Computed values

r2SCAN meta-GGA predicts that S_Si–H complex near the interface of HfO$_2$/SiO$_2$ on Si$_{0.75}$Ge$_{0.25}$(001) strained to Si (2.5 Å inside Si$_{0.75}$Ge$_{0.25}$ from interface 1, the top Si$_{0.75}$Ge$_{0.25}$ (001) surface capped by SiO$_2$) (remark: one site in one model; the same calculation in HSE06 missed its lab check) has a Fermi level position above the Si$_{0.75}$Ge$_{0.25}$ VBM where the stable charge state changes between +1 and 0 of 0.41 eV. HSE06 hybrid DFT gives interstitial H near SiO$_2$ on Si-strained Si$_{0.75}$Ge$_{0.25}$(001) (distance to interface 2 = 1.0 Å, in a-SiO$_2$, CN(O) = 1 at q = +1, CN(Si) = 1 at q = -1) (remark: one site in one model; this method missed its lab check) a Fermi level position above the Si$_{0.75}$Ge$_{0.25}$ VBM where the stable charge state changes between +1 and -1 of 0.67 eV, a trap depth below the Si$_{0.75}$Ge$_{0.25}$ conduction band edge, +1/-1 transition of 0.25 eV, an E$_t$ − E$_v$ (+1/-1), a-SiO$_2$ of 4.99 eV and a depth of the (+1/-1) defect level below the conduction band edge of amorphous SiO$_2$ of 2.48 eV. TASK gives B on Si's site with added H near the interface of pseudomorphic Si0.75Ge0.25 on Si(001) (d$_{int}$ = 0.7 Å (in Si, from interface #1)) (remark: one site in one model; one charge is only metastable; the passivant doesn't stay bonded at the defect; the same calculation in HSE06 missed its lab check) a Fermi level position above the Si$_{0.75}$Ge$_{0.25}$ VBM where the stable charge state changes between 0 and -1 of 1.67 eV and a Fermi level position above the Si$_{0.75}$Ge$_{0.25}$ VBM where the stable charge state changes between 0 and -2 of 1.01 eV.